Computed values

| Formula | Space group | Theory | Remark | Mean distance from Ga to its 2 nearest neighbours [Å] |
|---|---|---|---|---|
| Lu2AlGaC2 | Pm | DFT-r2SCAN | doubtful: two programs disagree under PBEsol | 2.100 |